Computed values

crystal & symmetry & method & result \\
\hline
Co$_{7}$H & R$\bar{3}$m, No. 166 & r²SCAN & magnetic moment 0.0 μB/atom \\
Zn$_{2}$NiPtS$_{4}$ & P4$_{2}$nm, No. 102 & r2SCAN+rVV10 & volume 19 Å³/atom \\